compound, space group, case, method, remark, result
WC, P-6m2, "randomly placed Cl atoms on C sites, 5.9 per 100 lattice sites, or 12% of the C sites", DFT-PBEsol, -, ρ_calc 15.4 g/cc; volumetric strain with respect to the ideal crystal with an equal number of sites (error bar of at least 0.5 percentage points) 4.3 %
CH₃NH(ads) → CH₂NH(ads) + H(ads) on Si-terminated NiSi₂(111), -, -, RPBE//rev-vdW-DF2, -, forward activation barrier from the adsorbed reactant 1.13 eV
"Y–Hf pair (neutral atoms, isolated)", -, "lowest electronic state found, relative to the separate atoms", scalar-relativistic CCSD(T), not checked against measurements, interaction energy ΔE_int at 0.9 Å 354.1 eV; interaction energy ΔE_int at 1 Å 221.6 eV
lithium metatantalate, "R3c, #161", "LiNbO3-type structure, in shear on (01-12) along [0-111], other stresses relaxed", DFT-r2SCAN, -, "bond distance r_Ta–O (bond with the largest elongation, shear strain 0%) 2.068 Å; bond distance r_Ta–O (bond with the largest elongation, shear strain 1.4%) 2.073 Å; bond distance r_Ta–O (bond with the largest elongation, shear strain 3.5%) 2.084 Å; bond distance r_Ta–O (bond with the largest elongation, shear strain 7%) 2.108 Å; bond distance r_Ta–O (bond with the largest elongation, shear strain 10.5%) 2.152 Å; bond distance r_Ta–O (bond with the largest elongation, shear strain 14%) 2.221 Å"
"Si0.5Ge0.5(100)-(2×1), with one Cl on each dimer atom", -, "etch step (*Si)2GeCl2 + Cl(g) → (*Si)GeCl3 + *Si• (Cl• breaking the Ge-Si back bond, from the Ge side; once the site has reacted with 1 Cl2), at a site where one Ge atom starts bonded to Cl at 2.14, Cl at 2.24, Si at 2.37, Si at 2.46 Å, 1.22 nm² cell", RPBE//r2SCAN+rVV10, r2SCAN+rVV10 missed its lab check on barriers; includes the strain of a crowded layer; its electronic state is in doubt; one random arrangement of the alloy; semilocal DFT tends to lower or remove radicals' barriers; the etchant has already bound at the start; the path was followed in a higher electronic state; the saddle covers only part of the step; the saddle may be that of another motion, backward reaction barrier 0.62 eV
tBuNH2 adsorbed on α-cristobalite SiO2(101) with 2.4 OSiMe3 and 2.4 OH per nm², -, "coverage 0.61 per nm², intact", RPBE-D3//r2SCAN+rVV10, "not checked against measurements; distant slab atoms move, so it may depend on the cell's size; one of several forms of this termination", "E_slab+ads − E_slab − E_ads,free -0.57 eV"
unimolecular gas-phase decomposition of GaH₂(OH) to GaH₂ + OH, -, -, r2SCAN-D4//ωB97X-D3(BJ), not checked against measurements, energy required to break the bond at T = 0 K 4.47 eV
As replacing In near the interface of Al₂O₃ on In-terminated InAs(001), -, "6.8 Å into the InAs from interface 1, the upper cation-terminated (001) face of InAs against Al2O3, at a site bonded to 4 As", DFT-HSE06, one site in one model, "net spin moment, q = +1 1 μB; d_min of the As atom (bond to As, q = +1) 2.502 Å; intrinsic atomic orbital charge, As atom, q = +1 0.26 e; largest Hirshfeld-projected spin on any one atom, an As atom, charge state +1 0.18 μB"
amorphous InGaZnO₄, -, "O atom (neighbours Ga at 1.93 Å (which has 5 O), Zn at 1.95 Å (4 O), In at 2.13 Å (6 O), Zn at 2.27 Å (5 O); 2.52 Å from the defect) at interstitial H (charge 0; as H on metal; nearest metals Zn at 1.8 Å, Ga at 2.5 Å, Ga at 2.6 Å, Ga at 2.8 Å and Zn at 2.9 Å)", HSE06 on r2SCAN geometries, a learned potential made the glass; the structure isn't a minimum in HSE06; this form is never the stable one in HSE06, s-orbital spin population in the atom's PAW sphere 0.004 electrons; spin-up minus spin-down p occupancy of the atom's PAW sphere 0.067 electrons
CH₃CH₂C on the (0001) surface of cobalt, -, -, r2SCAN+rVV10//rev-vdW-DF2, the same calculation in rev-vdW-DF2 missed its lab check, "E_f (vs. CH₄(g), H₂(g)) 2.43 eV"
Ti₂CdC, "P6₃/mmc, #194", r2SCAN structure, HSE06 + Boltzmann transport with a constant mean free path, not checked against measurements, "transverse orbital magnetoresistance ratio averaged over three axes for field times mean free path of 100 T nm 0.90 %; transverse orbital magnetoresistance ratio averaged over three axes for field times mean free path of 1000 T nm 43 %; longitudinal orbital MR (three-axis average, field × mean free path = 100 T nm) 0.37 %; longitudinal orbital MR (three-axis average, field × mean free path = 1000 T nm) 6.8 %"
bare Cu(111), -, "tricarbonyl(trimethylenemethane)ruthenium adsorbed on a full inhibitor layer of methanethiol (bound by MeSH → CH3S* + ½ H2; 6.1 per nm²), less one molecule per cell,, 1.48 nm² cell", optB88-vdW//r2SCAN+rVV10, not checked against measurements, molecular ΔE_ads (negative for binding) -0.93 eV
wurtzite Al₀.₆₇Sc₀.₃₃N with 16.7% La on the cation sublattice, -, "(0001) film at -1% biaxial strain, one quasi-random Al24Sc16La8N48 cell", DFT-PBEsol, the same calculation in r2SCAN+rVV10 missed its lab check, electromechanical coupling coefficient k_t² 12.5 %
"(112) facet of tetragonal MoSi₂, Si-terminated, with adsorbed (CH₃)₃CN", -, 1.24 nm² cell, optB88-vdW//rev-vdW-DF2, not checked against measurements, "average formation energy per adsorbate at a coverage of 0.8 nm⁻², relative to gas-phase CH₄, NH₃ and H₂ 1.59 eV; average formation energy per adsorbate at a coverage of 1.6 nm⁻², relative to gas-phase CH₄, NH₃ and H₂ 1.62 eV; average formation energy per adsorbate at a coverage of 2.4 nm⁻², relative to gas-phase CH₄, NH₃ and H₂ 1.77 eV; average formation energy per adsorbate at a coverage of 3.2 nm⁻², relative to gas-phase CH₄, NH₃ and H₂ 1.97 eV; average formation energy per adsorbate at a coverage of 4.0 nm⁻², relative to gas-phase CH₄, NH₃ and H₂ 2.32 eV"
step CoCl* + H* → Co* + HCl* on the Al/Co-terminated CoAl(110) surface, -, -, optB88-vdW//rev-vdW-DF2, the same calculation in rev-vdW-DF2 missed its lab check; the program warned about an electronic state; no saddle was found on the path; the top lies below the separated reactants or products, "top of the proposed energy profile, referenced to the individually adsorbed reactants 1.92 eV"
the reaction CoCl2* + SiI3* → CoCl* + SiClI3* on Co/Si-terminated CoSi(100), -, -, harmonic transition-state theory on optB88-vdW//rev-vdW-DF2, "the same calculation in rev-vdW-DF2 missed its lab check on barriers; an adsorbate has partly split; only an estimate, as no saddle converged; further bonds break past the saddle", "lg(k_rev/s⁻¹) at 300 °C, site-normalised, unit coverages 12.6"
unimolecular gas-phase decomposition of ZrCl₂(NH₂)₂ to ZrCl₂(NH₂) + NH₂, -, -, PBE0-D3(BJ)//ωB97X-D3(BJ), not checked against measurements, energy required to break the bond at T = 0 K 4.13 eV
"Ni–Sr pair (neutral atoms, isolated)", -, "lowest electronic state found, relative to the separate atoms", scalar-relativistic PBE0, not checked against measurements, interaction energy ΔE_int at 1.2 Å 38.92 eV; interaction energy ΔE_int at 1.3 Å 23.46 eV; interaction energy ΔE_int at 1.4 Å 13.81 eV; interaction energy ΔE_int at 1.5 Å 7.857 eV; interaction energy ΔE_int at 1.6 Å 4.237 eV; interaction energy ΔE_int at 1.8 Å 0.799 eV
TaOsTe₄, "Pmn2₁, #31", "r2SCAN structure, axes a < b < c", LAK + Boltzmann transport with a constant relaxation time, "the same calculation in r2SCAN missed its lab check on Hall coefficients for a constant mean free path; without dispersion, so weakly bound layers or chains may lie too far apart; so anisotropic that a polycrystal's value can lie far from the mean", "ordinary low-field Hall coefficient R_H for B ∥ a at 295 K (negative for electrons) 30.8 ×10⁻¹⁰ m³/C; weak-field ordinary Hall coefficient at 295 K with the magnetic field along the b axis 14.7 ×10⁻¹⁰ m³/C; ordinary Hall resistivity per unit field ρ_H/B at 295 K for weak B along c (negative for electron-like conduction) 11.3 ×10⁻¹⁰ m³/C; ordinary ⟨R_H⟩ (295 K, B → 0, orientation average) 18.9 ×10⁻¹⁰ m³/C"
WSi2, I4/mmm, "free-standing 0.91 nm thick (110) film, 4 atomic layers, 300 K, current along [1-10]", PBEsol + non-self-consistent spin-orbit coupling on rescaled r2SCAN geometries, not checked against measurements, ballistic conductance per unit width at E − E_F = -0.2 eV 6.19 G₀/nm; ballistic conductance per unit width at E − E_F = -0.1 eV 6.58 G₀/nm; ballistic conductance per unit width at E − E_F = +0.1 eV 5.53 G₀/nm; ballistic conductance per unit width at E − E_F = +0.2 eV 5.36 G₀/nm
a-Si₃N₄ with 4.3 NH₂/nm² and 4.3 NH/nm², -, "full inhibitor layer of 1,2-ethanedithiol (bound by ethanedithiol + NH2* → C2H5S2* + NH3), 1.16 nm² cell, 3.4 molecules per nm²", optB88-vdW//r2SCAN+rVV10, r2SCAN+rVV10 missed its lab check on layers' densities and losses; one patch of a glass that a learned potential made; the slab has a lower form; this layer may not form, average reaction energy per molecule -0.42 eV; ΔE_r of re-attaching the weakest-held molecule -0.44 eV
gas-phase reaction Ir(acac)3 + H2O → Ir(OH)(acac)2 + Hacac, -, acac: acetylacetonato, r2SCAN-D4//PBE0-D3(BJ), not checked against measurements, reaction enthalpy ΔH_r at T = 298 K 165.8 kJ mol⁻¹
"amorphous mixed oxide of indium, gallium and zinc in the atomic proportions 1:1:4", -, "O atom (bonded to 1 In, 1 Ga and 1 Zn; 2.91 Å from the defect) at an O vacancy holding two H (charge +2; as one H on metal and a hydroxyl; the missing O was bonded to 1 In and 3 Zn; nearest metals Zn at 1.9 Å, Zn at 2.0 Å, Zn at 2.4 Å, In at 2.6 Å and Ga at 3.1 Å)", DFT-r2SCAN, such values missed their lab check; a learned potential made the glass, NQCC C_Q for ¹⁷O 5.39 MHz; electric-field-gradient (EFG) asymmetry η 0.37
Pt₅ZnAs, "P4/mmm, #123", r2SCAN structure, DFT-PBEsol, -, "resistivity–mean free path product for transport along a, constant-λ approximation 14.7 ×10⁻¹⁶ Ω m²; ρ₀λ product along c (constant mean free path approximation) 14.4 ×10⁻¹⁶ Ω m²; resistivity-mean free path product ρλ in the constant-λ approximation (from the orientationally averaged conductivity) 14.6 ×10⁻¹⁶ Ω m²"
h-boron nitride, "P6₃/mmc, #194", "V_B–O_N complex, at the measured lattice, charge -2, atom: N with 3 B at 1.43 to 1.65 Å, 1.8 Å from the defect", HSE06 ΔSCF on r2SCAN geometries, such values missed their lab check, N 1s binding energy shift with respect to the pristine bulk -3.16 eV
gaseous Ge(NCO)4, -, name: tetrakis(isocyanato)germane, ωB97M-V without VV10//ωB97X-D3(BJ), not checked against measurements, rotationally averaged electronic polarisability in the static limit 16.0 Å3
wurtzite ZnO, P63mc, "As on Zn's site, charge +2, spin 1/2, about C3v symmetry, nucleus: Zn with 4 O at 1.96 to 1.99 Å, 5.63 Å from the atom with the most spin, mean of 3 alike", DD-PBE0 on HSE06 geometries, this charge is never the stable one, integrated spin magnetization in the atom's Voronoi volume 0.001 electrons
anatase TiO2, I41/amd, "C on O's site, with the pure elements as reservoirs", rev-vdW-DF2 with HSE06 band edges, an unsure finite-size correction; not checked against measurements, defect formation enthalpy with the Fermi energy at midgap 0.11 eV; defect charge state q (E_F at midgap) 6 e
"amorphous mixed oxide of indium, gallium and zinc in the atomic proportions 2:1:1", -, "Ga atom (neighbours O at 1.81, 1.82 and 1.91 Å; H at 1.57 Å; nearest metal Ga at 2.85 Å; 1.57 Å from the defect) at an O vacancy holding two H (charge 0; as two H on metals; the missing O was bonded to 1 In, 1 Ga and 2 Zn; nearest metals In at 1.9 Å, Ga at 2.0 Å, Zn at 2.1 Å, Zn at 2.2 Å and Zn at 3.6 Å)", HSE06 on r2SCAN geometries, "such values missed their lab check; a learned potential made the glass; the sign means little, as η is near 1", ⁷¹Ga NMR quadrupolar coupling parameter C_Q 21.7 MHz; electric-field-gradient (EFG) asymmetry η 0.90
Ni_3 cluster on monolayer WSe₂, -, "lowest form found, unreacted with the surface", r2SCAN+rVV10, this method missed its lab check; an atom lies within the surface; rests on an intact structure that is metastable against reacting with the surface; the flat form isn't level, E_(N−1) + E_1 − E_N (adsorbed clusters and isolated adatom) 0.35 eV
gas-phase dissociative ionization e⁻ + Rh(Me-amd)(C2H4) → Rh(C2H4)⁺ + Me-amd + 2 e⁻, -, "Me-amd: N,N'-dimethylacetamidinato", PBE0-D3(BJ)//ωB97X-D3(BJ), not checked against measurements, "E_th (thermochemical, 0 K) 10.12 eV"
gaseous RuCl3(NH2), -, name: amidotrichlororuthenium, ωB97X-D3(BJ), -, maximum Cl–Ru–N valence angle 116 deg